Calculated properties

We ran rev-vdW-DF2 on CH3C(CH)(CH3)NH2(a) → CH3C(C)(CH3)NH2(a) + H(a) on the W(110) facet (remark: not checked against measurements) and found that its reaction energy for separately adsorbed reactants and products is -0.72 eV. When a Zn atom (bonded to 4 O at 1.94 to 2.01 Å) (the higher in coupling of 2 such) in non-crystalline In-Zn oxide of metal composition In:Zn = 1:2 (defect-free quenched configuration #7) is calculated with HSE06 on r2SCAN geometries (remark: such values missed their lab check; a learned potential made the glass), the C_Q(⁶⁷Zn) is -15.9 MHz. We ran HSE06 on r2SCAN geometries on a Ga atom (bonded to 4 O; 2.74 Å from the defect) at an O vacancy (charge +2; the missing O was bonded to 2 Ga; nearest metals Ga at 2.7 Å, Ga at 2.7 Å, Ga at 2.9 Å, Ga at 2.9 Å and Ga at 3.4 Å) in non-crystalline In-Ga oxide of metal composition In:Ga = 1:5 (remark: such values missed their lab check; a learned potential made the glass; includes a lasting rearrangement of the glass; the sign means little, as η is near 1) and found that its C_Q (e²qQ/h) of ⁷¹Ga is -33.2 MHz. We ran r2SCAN+rVV10 on the reaction GeH3CH3(g) → GeH2CH3* + H* (dissociative adsorption) at facing atoms of two dimer rows (bare Si and bare Si) on bare silicon (001) wafer surface, 2×1 reconstructed (A = 2.36 nm² per surface cell) and found that its zero-point vibrational energy (ZPVE) correction to the adsorption energy of the reactant before it reacts is 0.02 eV. When the elementary step SiH2Cl2* → SiHCl2* + H* on the Si termination of Mo3Si(110) at 17.7 nm⁻² Mo precoverage (in-plane cell area 1.35 nm²) is calculated with r2SCAN+rVV10//rev-vdW-DF2 (remark: not checked against measurements; an adsorbed state may be short-lived; it may split as it lands), the reaction energy for separately adsorbed reactants and products is -2.66 eV. When the complex formed by a C substitutional on O and an Y substitutional on Hf in ferroelectric orthorhombic HfO2 (charge +1, at a 3-fold site of O, C1 symmetry, local vibrational mode: the only one) is calculated with r2SCAN meta-GGA (remark: its lab check passed, but had no case like this), the Δω_harm (¹²C→¹³C at defect C) is -30.4 cm^-1. When H migration by the interstitial mechanism in Ti5Si3 in P63/mcm (no tunneling, in the fastest direction, along [001], under 1 bar of H2, as if the solution stayed dilute and no compound formed) is calculated with PBEsol + harmonic transition-state theory on rescaled r2SCAN geometries and vibrations (remark: not checked against measurements; beyond the dilute limit, so only a formal value), the log10 P (permeability in atoms/m/s, T = 100 °C) is 23.0, the log10 P (permeability in atoms/m/s, T = 400 °C) is 21.0 and the log10 P (permeability in atoms/m/s, T = 800 °C) is 20.0. We ran ωB97M-V/SMD//B3LYP-D4 with no outer waters and a literature proton hydration energy on B(H3SiO4)(OH)2(aq) + H2O = B(H3SiO4)(OH)3⁻ + H⁺ (ligand, in any protonation state: silicate) (remark: this method missed its lab check; the method's mean absolute error on like measurements is 4.1 log units) and found that its acid ionization constant (pK_a) at 25 °C is 8.8 and its Δ_rG° at 25 °C is 50.4 kJ/mol. We ran LAK on r2SCAN geometries on a Zn atom (bonded to 3 O and 1 H; to 4 O without the defect; 1.77 Å from the defect) at an O vacancy holding two H (charge +2; as one H on metal and a hydroxyl; the missing O was bonded to 1 In, 1 Ga and 1 Zn; nearest metals Zn at 1.9 Å, Ga at 2.1 Å, In at 2.9 Å, Ga at 3.3 Å and Ga at 3.3 Å) in amorphous phase of In-Ga-Zn-O with 1:2:1 cation stoichiometry (remark: such values missed their lab check; a learned potential made the glass) and found that its C_Q(⁶⁷Zn) is 14.5 MHz. We ran B3LYP-D4/C-PCM on the second intermediate in the aqueous cleavage of the Si-Si bond of SiH2-Si on an edge of a ten-atom cage cut from silicon and capped with H, as on a (100) face (a cluster model of silicon) by OH⁻ with N(CH3)4⁺ (3 further explicit waters, etchant at 1 mol/L, its parts already together, associative path; at this point: with the bond broken and a new group on the center) and found that its silicon–silicon separation along the bond to the leaving group is 4.255 Å, its Si-O bond length (entering group) is 1.667 Å and its new bond–leaving group bond angle is 41 degrees. When gaseous InCl2(NMe2) (name: dichloro(dimethylamido)indium) is calculated with G0W0@ωB97X-D3(BJ)//ωB97X-D3(BJ) (remark: not checked against measurements), the electron binding energy of occupied level 20, numbered downward from the highest with degenerate levels taken together is 28.0 eV. When a surface Al atom (bonded to 3 O, and to C of the adsorbate; 0.3 Å below the adsorbate-free surface's top heavy atom) beside intact adsorbed CO on bare amorphous Al2O3 (coverage 0.90 per nm²) is calculated with HSE06 ΔSCF on r2SCAN+rVV10 geometries (remark: one small patch, and a learned potential made the glass; its calibration, in a metal, may not carry over), the BE(Al 2p3/2) relative to E_vac of the surface prior to adsorption (single-line experimental calibration) is 79.75 eV. When a Li substitutional on Si in Si2CN4 in Aea2 (μ_Li − μ_Li(elemental) = -1.95 eV, μ_Si − μ_Si(elemental) = -2.98 eV) is calculated with r2SCAN with HSE06 band edges + a polaron self-interaction correction (remark: the host itself is unstable; the chemical potentials are unsure; not checked against measurements), the defect formation energy of the -2 charge state for E_F at the valence band edge is 9.22 eV and the energy of defect formation with the Fermi level at the gap centre is 3.45 eV. We ran ωB97M-V/C-PCM//B3LYP-D4 on the aqueous cleavage of the Ge-Ge bond of Ge(GeH3)2(OH)-GeH3 (a cluster model of germanium) by F⁻ with NH4⁺ (3 further explicit waters, etchant at 1 mol/L, its parts already together, direct path with no adduct) (remark: this method missed its lab check; no saddle was found, so a constrained structure stands in for it) and found that its TS1 Gibbs energy minus the sum of the isolated reactant Gibbs energies (Ge-F formation, Ge-Ge scission, T = 25 °C) is 122.9 kJ/mol. We ran rev-vdW-DF2 on O2 coadsorbed with EtCp on Ir(211) (EtCp preadsorbed at 1.6 nm⁻²) (in-plane cell area 1.82 nm²) (remark: an adsorbed state may be short-lived; only a state on top of the layer, and a chemisorbed one may have been missed; it may split as it lands) and found that its q_ads (Bader) is -0.19 e, its work function change upon adsorption, ΔΦ is 0.32 eV and its highest harmonic vibrational frequency of the adsorbate is 1356 cm^-1. When a Ni substitutional on Al in wurtzite AlN (charge +1, spin 1, about C3v symmetry, nucleus: Al with 4 N at 1.87 to 1.94 Å, 3.13 Å from the atom with the most spin, mean of 3 alike) is calculated with DD-PBE0 on HSE06 geometries (remark: may be spin-contaminated), the ²⁷Al quadrupolar coupling constant is 5.50 MHz and the site spin magnetisation (Voronoi-cell integration) is 0.004 electrons. When a C atom (in C8H21N2Si; bonded to 3 H and C; one of 4 alike) of reacted SiH2(NEt2)2 (split into C8H21N2Si (on N and Si) and H (on Si)) on beta-Si3N4 (0001) (clean surface) (adsorption density 0.67 nm⁻²) is calculated with r2SCAN+rVV10 (remark: the surface is metastable, as it has a lower form; other products may be lower), the bonded C–H distance is 1.09 Å, the carbon–carbon bond length is 1.51 Å and the z − z(top heavy atom of the adsorbate-free surface) is 2.8 Å. We ran RPBE ΔSCF on r2SCAN+rVV10 geometries on an I atom (bonded to 3 Mo of the surface; one of 4 alike) of reacted SiI4 (split into Si (on Mo) and 4 × I (on Mo)) on adsorbate-free Mo(110) (adsorption density 0.89 nm⁻²) (remark: its lab check passed, but had no case like this; other products may be lower) and found that its I 3d5/2 core-level binding energy relative to E_F (calibrated against one experimental peak) is 620.11 eV. When Sr-Mo co-doped m-ZrO2 (P21/c), 3.12 cat% Sr and 3.12 cat% Mo (zero external stress, random alloy modelled by one Zr30SrMoO64 SQS) is calculated with r2SCAN meta-GGA (remark: not checked against measurements), the ΔE relative to the polar Pca2_1 phase is -38.5 meV per formula unit. When a free-standing (100) slab, 1.05 nm thick, of intermetallic OsAl in Pm-3m (7-layer slab, Al-terminated on both sides) is calculated with RPBE on rescaled r2SCAN geometries (remark: not checked against measurements), the energy ΔE above the bulk crystal at T = 0 K with Al metal as the reservoir for atoms in excess of stoichiometry is 0.141 eV per atom and the E_excess/A_nominal at 0 K (surplus atoms vs. metallic Al) is 0.86 J/m². When dissociation of adsorbed SiH3N(CH3)2 into SiH2N(CH3)2* and H* on Si-terminated TaSi2(10-12) bearing 3.9 N(CH3)2 per nm² (in-plane cell area 1.53 nm²) is calculated with optB88-vdW//rev-vdW-DF2 (remark: the same calculation in rev-vdW-DF2 missed its lab check on clean surfaces' barriers; the layer rearranges into a higher form than its reference, and a lower one may exist; any barrier to entering the layer is left out; no saddle, as the path falls straight to the products), the apparent barrier along the proposed path, referenced to the gas-phase reactant is -0.31 eV. When the entrance complex for the Nb(CH2)(CH3)2Cl2 + H2 abstraction channel of the gas-phase H + Nb(CH3)3Cl2 reaction (spin doublet) is calculated with r2SCAN-D4//ωB97X-D3(BJ) (remark: not checked against measurements), the relative enthalpy at 298 K (vs. separated reactants) is -2.3 kJ/mol. We ran r2SCAN+rVV10 on a gain peak (mostly the O-H stretch of hydrogen-bonded OH bonded to two Zr) in the infrared difference spectrum (after less before, reacting groups only, field normal to the surface, 20 cm-1 line width) of the step O-H* + HfCl4 → O-HfCl3* + HCl on hydroxylated monoclinic ZrO2(-111) slab carrying 4.5 bridging OH groups per square nanometer (in-plane cell area of 1.3 nm²) (remark: such values missed their lab check in r2SCAN+rVV10; the product may have lower forms) and found that its harmonic vibrational wavenumber ν̃ is 3669 cm^-1. When the complex formed by a Be substitutional on Ga and a Li interstitial defect in monoclinic Ga2O3 (charge 0, at a 4-fold site of Ga, Cs symmetry, atom: the defect's Li, with 4 O, 1 Ga and 1 Be as neighbours) is calculated with r2SCAN meta-GGA, the highest single-atom vibrational wavenumber with all other atoms frozen is 785 cm^-1, the Einstein wavenumber along the intermediate principal axis (all other atoms fixed) is 452 cm^-1 and the Einstein-oscillator wavenumber ν̃_E for one atom vibrating along its axis of smallest force constant in an otherwise rigid lattice is 346 cm^-1. When the aqueous cleavage of the Y-O bond of Y(OH)2(H2O)-OSi(OH)3 (a cluster model of a silicate of Y) by HF with H3O⁺ (3 further explicit waters, etchant at 1 mol/L, its parts already together, a path on which the metal first binds the new group) is calculated with r2SCAN-D4/SMD//B3LYP-D4 (remark: this method missed its lab check; includes the metal's uptake of water; the metal may hold too few waters; forms with a further bridge, which can be much lower, were left out), the G(reactant complex) − G(separated reactants) at 25 °C is -155.7 kJ/mol, the Gibbs energy of activation Δ‡G for TS1 measured from the isolated reactants (formation of the Y-F bond, 25 °C) is -133.4 kJ/mol, the free energy at 25 °C of the intermediate with the bond unbroken and a new non-aqua ligand on the metal centre, relative to the isolated reactants is -168.4 kJ/mol, the ΔG of TS2 vs. separated reactants (Y–O cleavage, 25 °C) is -126.1 kJ/mol and the Gibbs energy ΔG of the post-reactive complex relative to the reactants at infinite separation (25 °C) is -145.0 kJ/mol. When the Al(C2H5)3 + HBr → Al(C2H5)2Br + C2H6 protolysis transition state in the gas phase (along the singlet reaction coordinate) is calculated with ωB97X-D3(BJ), the Al-C distance (breaking bond) is 2.03 Å, the MBO(Al–C) for the breaking bond is 0.87, the H-Br distance (breaking bond) is 1.52 Å, the MBO(H–Br) for the breaking bond is 0.72, the Al-Br distance (forming bond) is 2.72 Å and the Mayer bond order of the forming Al-Br bond is 0.35. We ran r2SCAN+rVV10 with HSE06 band edges on Au on Ge's site in cristobalite-like GeSe2 in I-42d (remark: spin-orbit coupling matters here, and is left out; less sure for a partly filled d or f shell) and found that its E(+/0) - E_VBM is 0.37 eV, its E_CBM - E(+/0) is 2.00 eV, its E(0/−) - E_VBM is 0.69 eV, its E_CBM - E(0/−) is 1.68 eV, its E(−/2−) - E_VBM is 1.74 eV and its E_CBM - E(−/2−) is 0.64 eV. When a Ga atom (bonded to 4 O; to 5 O without the defect; 3.04 Å from the defect) at interstitial H (charge +1; as a hydroxyl; nearest metals In at 2.3 Å, In at 2.6 Å, In at 2.7 Å, In at 2.7 Å and Ga at 3.0 Å) in non-crystalline In-Ga oxide of metal composition In:Ga = 2:1 is calculated with r2SCAN meta-GGA (remark: not checked against measurements; a learned potential made the glass; without the cell's charged background, about 0.2 eV higher per unit of positive charge; with the core hole its sign may differ), the Ga 1s binding energy shift without final-state effects, relative to the Ga average in the defect-free film is 0.19 eV and the Ga 1s BE shift (initial state only, same atom, defective minus pristine) is 0.01 eV. We ran GGA-PBEsol on Zn-Sn co-doped wurtzite GaN with 8.33% Zn and 8.33% Sn on the cation sites (stress-free, single Ga40Zn4Sn4N48 special quasirandom structure, collective polarization reversal through the hexagonal-BN-like intermediate) (remark: the same calculation in r2SCAN+rVV10 missed its lab check; real films switch at far lower fields) and found that its intrinsic coercive field from the maximum slope of the switching path, forward is 33.4 MV/cm and its intrinsic coercive field from the maximum slope of the switching path, backward is 33.0 MV/cm. We ran B3LYP-D4/C-PCM on the second transition state in the aqueous oxidation of the Si-Si bond of Si(OH)2-Si on an edge of a ten-atom cage cut from silicon and capped with H, as on a (100) face (a cluster model of silicon) by H2SO5 (3 further explicit waters, etchant at 1 mol/L, its parts already together, multistep oxidation; at this point: Si-O forms, Si-Si breaks, O-O breaks and 2 H transfers) and found that its silicon–silicon separation along the bond to the leaving group is 2.428 Å and its abs(ν_imag) is 443 cm^-1. When an O atom (neighbours Ga at 1.87 Å (which has 4 O), Zn at 1.97 Å (4 O), Zn at 2.03 Å (4 O), Zn at 2.43 Å (5 O); 2.29 Å from the defect) at an O vacancy (charge +2; the missing O was bonded to 1 Ga and 2 Zn; nearest metals Zn at 2.0 Å, Ga at 2.0 Å, Zn at 2.2 Å, Ga at 3.2 Å and Zn at 3.2 Å) in non-crystalline Ga-Zn oxide of metal composition Ga:Zn = 1:2 is calculated with HSE06 ΔSCF on r2SCAN geometries (remark: not checked against measurements; a learned potential made the glass; includes a lasting rearrangement of the glass; without the cell's charged background, about 0.2 eV higher per unit of positive charge), the O 1s BE shift vs. mean O BE of the defect-free film is 0.14 eV. We ran RPBE//r2SCAN+rVV10 on the etch step (*O)3SiF + FNO(g) → (*O)2SiF2 + *ONO (FNO breaking the Si-O back bond) on SiO2 (amorphous, F coverage 4.1 nm⁻²) (central Si with r(Si–F) = 1.56 Å and r(Si–O) = 1.61, 1.62, 1.64 Å before reaction, scissile bond 1.64 Å, A_cell = 1.45 nm²) (remark: r2SCAN+rVV10 missed its lab check on barriers; a lower path may exist; one patch of a glass that a learned potential made; one site of one small amorphous model; the surface is metastable, as it has a lower form) and found that its reaction barrier measured from the adsorbed initial state is 0.53 eV, its barrier height relative to the separated reactants is 0.97 eV, its reverse activation energy is 2.05 eV and its largest energy rise from any state to a later one on the reaction profile (overall barrier) is 0.97 eV.